DFT results

gas-phase ion-pair production with cation rearrangement (e⁻ + B(CF₃)₃ → B(CF₃)₂⁺ + CF₃⁻ + e⁻) by B2GP-PLYP-D3(BJ)//ωB97X-D3(BJ) (remark: not checked against measurements) → 0 K thermochemical threshold energy 8.18 eV
monoclinic ZrO2 in P21/c, interstitial Pd, in the lowest form on its migration path by DFT-PBEsol (remark: not checked against measurements) → algebraically smallest eigenvalue of Pij, the elastic dipole tensor, in the 0 charge state (positive if the crystal expands) 7.6 eV, middle principal value of the elastic dipole tensor Pij at q = 0 (positive = expands the crystal) 10.9 eV, elastic dipole tensor, max. principal value (q = 0, > 0 for expansion) 15.9 eV